Simulation summary

AsSb [Fm-3m, #225] by r2SCAN+D3(BJ) → energy difference ΔE with respect to the C2/m phase 43.20 meV per atom
MoP2 [Cmc21, #36] by RPA@r2SCAN → energy difference ΔE with respect to the C2/m phase -46.21 meV per atom
CuAsSe4 [I-4, #82] by AM05 (remark: doubtful: it includes the strain energy of another functional's geometry) → energy difference ΔE with respect to the C2/m phase 148.1 meV per atom
zinc-blende InSb [F-43m] by PBEsol → energy difference ΔE with respect to the C2/m phase -144.0 meV per atom
NbAs2 [C2/m, #12], C2 starting geometry by revTPSS (remark: doubtful: it includes the strain energy of another functional's geometry) → energy difference ΔE with respect to the C2/m phase -0.01 meV per atom
C [Fd-3m] by mBEEF → energy difference ΔE with respect to the C2/m phase -218.4 meV per atom
SbSe2 [Pa-3, #205] by PET-OMAD-S (machine-learned potential) (remark: doubtful: it includes the strain energy of another functional's geometry) → energy difference ΔE with respect to the C2/m phase 204.8 meV per atom
stishovite (SiO2) by BKS (force field) → energy difference ΔE with respect to the C2/m phase -76.20 meV per atom
Ga2O3 [Pbcn] by PBEsol → energy difference ΔE with respect to the C2/m phase 58.33 meV per atom
monoclinic NaSbS2, initially P-1 by SevenNet-0 (machine-learned potential) → energy difference ΔE with respect to the C2/m phase -15.00 meV per atom
Ti5Ir [Cmmm, #65] by HSE12+SOC (remark: doubtful: it includes the strain energy of another functional's geometry) → energy difference ΔE with respect to the C2/m phase 18.26 meV per atom
GaSb2Se [C2/m, #12], initially P-1 by PBEsol → energy difference ΔE with respect to the C2/m phase -4.62 meV per atom